Q: What does ωB97M-V//r2SCAN+rVV10 give for H2 adsorbed on amorphous HfO$_{2}$ at an OH density of 6.7 per nm² on which Ru(dmpd)2 has reacted with a surface O-H* to give O-Ru(dmpd)* and Hdmpd (1.19 nm² cell) (remark: not checked against measurements; one patch of a glass that a learned potential made; the precursor's own reaction is doubtful)?
A: The molecular E$_{ads}$, negative for exothermic adsorption is -0.37 eV.